Computed values

With B3LYP-D4/C-PCM with 12 explicit outer waters, we obtain for the aqueous species Sr(NH₃)(OH)(H₂O)₅⁺ (pentagonal bipyramid, 2S+1 = 1) an average Sr–NH3 bond length of 2.719 Å, an average strontium–hydroxide bond distance of 2.473 Å, an average Sr–O distance to the coordinated water molecules of 2.652 Å, a number of hydrogen bonds accepted from the solute by outer-shell water molecules of 11 and a number of H-bonds accepted from outer-shell waters of 5.